Calculated properties

formula & symmetry & method & result \\
\hline
LiInHf$_2$S$_6$ & I4$_1$/amd & HSE & calculated smallest direct gap 2.32 eV \\
V$_4$Mo$_3$Tc(12$\bar{3}$8) surface & R$\bar{3}$m & r²SCAN & vacuum work function 4.03 eV \\
GdAg8Hg15ZnB7Se32 & P1 & HSE & calculated smallest direct gap 1.14 eV \\
BiAlO$_3$ & Pmc2$_1$ & r²SCAN & m*$_{DOS}$,e 0.57 m_e; m*$_{DOS}$,h 0.78 m_e; closest approach in energy of the next band to the lowest conduction band in the vicinity of the CBM 0.00 eV; lightest principal electron mass 0.35 m_e; heaviest principal electron mass 0.37 m_e; magnitude of the exchange splitting of the conduction band edge 0.00 eV \\